{"compound": "brookite (titanium dioxide)", "system": "(010) slab, 13.8 Å thick layer", "method": "PBE+U", "ionization energy [eV]": 7.66, "experimental value": "TiO2 (anatase, I41/amd): ionisation energy 7.3 eV (valence band maximum relative to vacuum)"}
{"compound": "rhombohedral CdIr4", "space_group": "#166", "method": "r²SCAN", "density of states within about 0.2 eV of the Fermi level [states/eV per atom]": 0.881}
{"compound": "trigonal GaInNAs(11-20)", "space_group": "#156", "system": "7.6 Å thick layer", "method": "GGA-PBE", "electron affinity [eV]": 4.56}
{"compound": "GaAl4P5", "space_group": "R3m", "system": "(11-20) surface, 7.7 Å film", "method": "r²SCAN", "computed band gap [eV]": 1.64}
{"compound": "FeB-type TiSi", "space_group": "Pnma", "system": "(001) surface, 7.5 Å film", "method": "GGA-PBEsol", "density of states within about 0.2 eV of the Fermi level [states/eV per atom]": 1.068}
{"compound": "C40 VSi2", "space_group": "P6422", "system": "(0001) surface, 12.6 Å film", "method": "r²SCAN", "density of states within about 0.2 eV of the Fermi level [states/eV per atom]": 0.403, "spin polarisation near the Fermi level [%]": -3.38, "largest spin moment on one atom [μB]": 1.329}
{"compound": "α-sodium aluminate(11-20)", "system": "4.3 Å thick layer", "method": "GGA-PBEsol", "surface energy [J/m2]": 1.70}
{"compound": "rhombohedral ordered Cd0.5Zn0.5Te(11-20)", "space_group": "#160", "system": "9.0 Å thick layer", "method": "PW91", "surface energy [J/m2]": 0.23}
{"compound": "matlockite-type lanthanum oxychloride", "system": "fluorine incorporated on the oxygen sublattice (F_O), 1-in-8 replacement", "method": "GGA-PBE", "substitution energy [eV]": 1.17}
{"compound": "hcp Pd", "space_group": "P63/mmc", "system": "(10-10) surface, 14.4 Å film", "method": "GGA-PBE", "computed band gap [eV]": 0.00, "experimental value": "bulk Pd (phase not stated): band gap 0 eV (a metal, no gap)"}
{"compound": "rhombohedral MgLiH3", "space_group": "#161", "method": "revPBE", "computed band gap [eV]": 4.19}
{"compound": "rhombohedral ordered AlP0.5As0.5(11-20)", "space_group": "#160", "system": "9.9 Å thick layer", "method": "HSE", "computed smallest direct gap [eV]": 1.972}
{"compound": "gamma-TaNO(110)", "system": "7.4 Å thick layer", "method": "GGA-PBEsol", "mean distance to the nearest neighbour [Å]": 1.897, "distance between the film's outermost nuclei [Å]": 6.489, "shortest distance between two atoms [Å]": 1.846}
{"compound": "orthorhombic ZrS (zirconium monosulfide)", "space_group": "#59", "system": "hafnium incorporated on the zirconium sublattice (Hf_Zr), +1% equibiaxial strain parallel to (100), Hf doping level 25%", "method": "PW91", "density of states within about 0.4 eV of the Fermi level [states/eV per atom]": 0.599}
{"compound": "Sb2Se2Te", "space_group": "R3m", "system": "sheet, 1 layer", "method": "PBE+D3(BJ)", "cleavage energy [J/m2]": 0.46}
{"compound": "SnSi11", "space_group": "R3", "method": "PW91", "computed widest gap near the Fermi level [eV]": 0.352, "computed gap between filled and empty levels [eV]": 0.352}